Computed values

crystal & space group & system & theory & result \\
\hline
hexagonal La2O3 & P-3m1 & Ge on La's site next to interstitial H, charge +2, C1 symmetry, atom: the defect's H, with 1 O and 3 La as neighbours & r2SCAN & ω_E (stiffest axis, all other atoms clamped) 3442 cm-1; Einstein wavenumber along the intermediate principal axis (all other atoms fixed) 827 cm-1; lowest vibrational wavenumber from the single-atom partial Hessian (all other atoms frozen) 706 cm-1 \\
alpha-Al₂O₃ & R3̄c, rhombohedral & nitrogen-silicon pair (NO–SiAl), charge +1, C1 symmetry, atom: the defect's N, with 1 Si and 3 Al as neighbours & HSE06 at r²SCAN's lattice & ω_E (stiffest axis, all other atoms clamped) 730 cm-1 \\
HfO₄Zr & Pc, monoclinic & nitrogen-titanium pair (NO–TiHf), polar orthorhombic phase, Hf and Zr in alternate (001) planes, charge +1, at a 3-fold site of O, C1 symmetry, atom: the defect's N, with 1 O, 1 Ti, 1 Hf and 1 Zr as neighbours & r2SCAN & ω_E (stiffest axis, all other atoms clamped) 675 cm-1; Einstein wavenumber along the intermediate principal axis (all other atoms fixed) 535 cm-1; lowest vibrational wavenumber from the single-atom partial Hessian (all other atoms frozen) 413 cm-1 \\
wurtzite AlN & P63mc & Hf on Al's site next to interstitial H, charge -1, C1 symmetry, atom: the defect's H, with 2 Al and 1 Hf as neighbours & r2SCAN & ω_E (stiffest axis, all other atoms clamped) 1836 cm-1; Einstein wavenumber along the intermediate principal axis (all other atoms fixed) 1481 cm-1; lowest vibrational wavenumber from the single-atom partial Hessian (all other atoms frozen) 1257 cm-1 \\
4H-CSi & P6₃mc, hexagonal & sulfur on the carbon site neighboring vanadium on the silicon site, 4H polytype, charge 0, Cs but nearly C3v symmetry, atom: the defect's S, with 3 Si and 1 V as neighbours & RPBE at r²SCAN's lattice & ω_E (stiffest axis, all other atoms clamped) 396 cm-1 \\
hexagonal GaN & - & beryllium-sulfur pair (BeGa–SN), charge 0, Cs symmetry, atom: the defect's Be, with 3 N and 1 S as neighbours & r2SCAN & ω_E (stiffest axis, all other atoms clamped) 597 cm-1; Einstein wavenumber along the intermediate principal axis (all other atoms fixed) 582 cm-1; lowest vibrational wavenumber from the single-atom partial Hessian (all other atoms frozen) 574 cm-1 \\
bixbyite In₂O₃ & - & aluminum-nitrogen pair (AlIn–NO), charge +2, C1 symmetry, atom: the defect's Al, with 4 O and 1 N as neighbours & r2SCAN & ω_E (stiffest axis, all other atoms clamped) 488 cm-1; Einstein wavenumber along the intermediate principal axis (all other atoms fixed) 460 cm-1; lowest vibrational wavenumber from the single-atom partial Hessian (all other atoms frozen) 346 cm-1 \\
diamond-cubic Ge & Fd3̄m, cubic & substitutional aluminum impurity (AlGe), at the measured lattice, charge -1, Td symmetry, atom: the defect's Al, with 4 Ge as neighbours & r2SCAN & ω_E (stiffest axis, all other atoms clamped) 338 cm-1; Einstein wavenumber along the intermediate principal axis (all other atoms fixed) 337 cm-1; lowest vibrational wavenumber from the single-atom partial Hessian (all other atoms frozen) 336 cm-1 \\
bixbyite O₃Y₂ & - & nitrogen-silicon pair (NO–SiY), charge +4, C1 symmetry, atom: the defect's Si, with 3 O and 1 N as neighbours & r2SCAN & ω_E (stiffest axis, all other atoms clamped) 699 cm-1; Einstein wavenumber along the intermediate principal axis (all other atoms fixed) 630 cm-1; lowest vibrational wavenumber from the single-atom partial Hessian (all other atoms frozen) 586 cm-1 \\
cubic BN & - & hydrogen-hydrogen pair (Hᵢ–Hᵢ), charge 0, C3v symmetry, atom: the defect's H nearest to N, with 1 N and 1 B as neighbours & r2SCAN & ω_E (stiffest axis, all other atoms clamped) 3723 cm-1; Einstein wavenumber along the intermediate principal axis (all other atoms fixed) 791 cm-1; lowest vibrational wavenumber from the single-atom partial Hessian (all other atoms frozen) 759 cm-1 \\